Computed values

Within PBEsol, vanadium on the tungsten site in monoclinic MoWO6 [Pc, monoclinic] (1 in every 4 substituted) (remark: doubtful) is found to have a net spin moment of the cell of 0.371 μB and a largest spin moment on one atom of 0.034 μB.